Formula	Space group	System	Theory	Remark	Result
Ir2NiCu2Al3 intermetallic	Cmm2, orthorhombic	neutral interstitial N atom, 32-atom cell	HSE06	-	near-Fermi-level density of states (DOS, window half-width ≈ 0.4 eV) 0.323 states/eV per atom
Sc2Zr2Ag	I4/mmm	(110) surface, 9.0 Å film	PBEsol	-	near-Fermi-level density of states (DOS, window half-width ≈ 0.2 eV) 1.425 states/eV per atom
MgAgZn2 intermetallic	I-4m2, tetragonal	(100) surface plane, 8.2 Å film	HISS	-	calculated bandgap 0.00 eV
Bi2Sb4S2Te7	P3m1, trigonal	neutral S vacancy (3-fold site), 45-atom cell	mBEEF	-	calculated HOMO-LUMO gap 0.000 eV
K2CdAsH	P21/m	In substituting for Cd, 1 in 8	HSE06	-	calculated HOMO-LUMO gap 0.000 eV
CsAlH2	Cmcm	neutral H vacancy, 64-atom cell	SCAN+rVV10	-	net μ_spin per cell 1 μB; largest atomic spin magnetic moment 0.110 μB
Ti2VAu intermetallic	P4/mmm, tetragonal	Ni incorporated on the Au sublattice, 1 in 8	r2SCAN	-	unit-cell parameter a 3.150 Å; unit cell dimension c 6.290 Å; ⟨dNN⟩ (dopant site, 14-fold coordination) 2.904 Å; per-atom volume change ΔV/V0 -1.268 %
Ba8Pd4TeS3	C2/m	-	PBEsol	-	E_form -1.13 eV/atom
Ba2ScPbO6	Fm-3m	-	PBEsol	doubtful: the average over energy may be far from the value at the Fermi level itself, and can even change the other way	near-Fermi-level density of states (DOS, window half-width ≈ 0.4 eV) 0.731 states/eV per atom
A15 Mo3Pt	Pm-3n	Ni substituting for Mo, 1 in 24	optPBE-vdW	-	energy of substitution 0.30 eV
Si3GeS4	Cm, monoclinic	-	r2SCAN+D3(BJ)	-	mixing energy relative to SiS and GeS in the Cmc21 structure 0.502 meV per atom
barium iridium oxide (Ba4IrO6)	R-3c, rhombohedral	K incorporated on the Ba sublattice (8-fold site), 1 in 16	PET-OMat-S (machine-learned potential)	-	energy of substitution 2.29 eV
Y2Au2Sn intermetallic	P42/mnm, tetragonal	neutral native Au interstitial, 40-atom cell	r2SCAN	-	maximum host-atom displacement 0.635 Å
vanadium tungsten cobalt germanide (VW3Co4Ge4)	Pm, monoclinic	-	MACE-MPA-0 (machine-learned potential)	-	Hill-averaged shear modulus GH 69.85 GPa; modulus of elasticity (Hill average) 190.2 GPa; highest zone-center phonon frequency of the computed cell 291.4 cm^-1; mixing energy relative to VCoGe and WCoGe in the Pnma structure -1.299 meV per atom; Voigt-Reuss-Hill Poisson ratio ν_VRH 0.361; isotropic aggregate VP 5.211 km s⁻¹
thortveitite-type Ca2As2O7	C2/m	Se substituting for O (site 1 of 3), 1 in 21	r2SCAN+D3(BJ)	doubtful: the cell's symmetry or starting geometry may have kept it from a lower structure	energy of substitution 3.87 eV
tantalum vanadium nitride (Ta3V2N5)	P-6m2, hexagonal	-	r2SCAN	-	near-Fermi-level density of states (DOS, window half-width ≈ 0.4 eV) 0.095 states/eV per atom
Fe2CoPt3 intermetallic	P2/m, monoclinic	(001) surface plane, 13.0 Å film	PBEsol	-	near-Fermi-level density of states (DOS, window half-width ≈ 0.2 eV) 0.908 states/eV per atom; spin polarisation near the Fermi level -54.62 %; largest atomic spin magnetic moment 3.063 μB
hafnium tantalum niobium germanide (Hf2TaNbGe2)	Immm, orthorhombic	(100) surface plane, 3.8 Å film	PET-MAD-S 1.6 (machine-learned potential)	-	surface formation energy 2.31 J/m²
AlNbO4	C2/c	-	HSE06	-	mean atomic volume 9.4 A^3/atom
Zr2N2Te	Cmcm	-	PBEsol	-	near-Fermi-level density of states (DOS, window half-width ≈ 0.4 eV) 0.125 states/eV per atom
H4NI	P4/nmm	Te substituting for I, 1 in 8	rVV10	doubtful	net μ_spin per cell 0.333 μB; largest atomic spin magnetic moment 0.122 μB
yttrium ruthenium oxide (Y5Ru2O12)	C2/m, monoclinic	Fe incorporated on the Ru sublattice, 1 in 4	r2SCAN	doubtful: two programs disagree under PBEsol	energy of substitution -0.72 eV
barium magnesium oxide (BaMgO2)	Pnma, orthorhombic	(010) surface plane, 8.7 Å film	rigid-ion Morse (force field)	doubtful	surface formation energy 1.21 J/m²
Rh3Pd intermetallic	I4/mmm, tetragonal	-	r2SCAN+rVV10	-	near-Fermi-level density of states (DOS, window half-width ≈ 0.2 eV) 1.485 states/eV per atom; mean Fermi velocity ⟨vF⟩ 3.511 10⁵ m/s
Nb5Mo	P4/mmm	(110) surface, 9.2 Å film	HISS	-	near-Fermi-level density of states (DOS, window half-width ≈ 0.2 eV) 0.759 states/eV per atom
IrCoCu2Al6	P3m1	Au substituting for Ir, 1 in 4	vdW-DF	doubtful: it includes the strain energy of another functional's geometry	energy of substitution 1.63 eV
stannite-type Cu2MnGeSe4	-	neutral interstitial O atom, 32-atom cell, from the pure elements	r2SCAN	-	ΔEf -0.13 eV
yttrium scandium gallium nitride (Y2Sc3GaN6)	C2/m, monoclinic	neutral Sc vacancy (site 2 of 2), 36-atom cell, from the pure elements	LDA	doubtful: it includes the strain energy of another functional's geometry	ΔEf 9.24 eV
FeAsSe	P21/c	(010) surface, 8.7 Å film	r2SCAN+rVV10	-	WF 4.76 eV
Rh4InSn6 intermetallic	I-42m, tetragonal	-	HSE06	-	calculated bandgap 0.00 eV
zirconium titanium tin sulfide (ZrTiSn2S8)	P2/m, monoclinic	-	r2SCAN+D3(BJ)	-	unit-cell parameter a 6.323 Å; b lattice parameter 3.596 Å; unit cell dimension c 11.71 Å
MgSc5Pt4 intermetallic	P4/mmm, tetragonal	neutral Mg-on-Sc antisite (site 1 of 3), 40-atom cell, from the pure elements	vdW-DF2	doubtful: it includes the strain energy of another functional's geometry	ΔEf 0.31 eV